PBEsol gives Rb2ZrBr6 (I4/m, no. 87) a formation energy of -1.78 eV/atom.
mBEEF gives RbScC2S5O (P1) (remark: doubtful: it includes the strain energy of another functional's geometry) a formation energy of -0.86 eV/atom.